Calculated properties

rev-vdW-DF2 predicts that chd adsorbed on Mo(110) precovered with 10.7 O per nm² (1.12 nm² cell, chd: 1,3-cyclohexadiene) (remark: the layer rearranges into a higher form than its reference, and a lower one may exist; the layer has a lower arrangement that the search missed) has a shortest interfacial C–Mo bond, adsorbate C to surface Mo of 2.28 angstrom and a max. C-C bond length (adsorbate) of 1.54 angstrom.